First-principles data

r2SCAN meta-GGA predicts that the Cl-F pair (both atoms off-center substitutionals on Ru sites) in hexagonal Ru (space group P6_3/mmc, hexagonal) (96-site cell, pair separation 2.56 Å (lattice sites 2.65 Å apart), no host neighbours in common, CN(Cl–Ru) = 4, CN(F–Ru) = 3) has a change in the relaxation volume on pairing of -0.7 Å³, a largest displacement of a host atom of 0.09 Å, a Bader charge of Cl of -0.48 e, a shortest Cl-Ru distance of 2.40 Å, a displacement of Cl off the lattice site of 0.84 Å and a Bader charge of F of -0.68 e.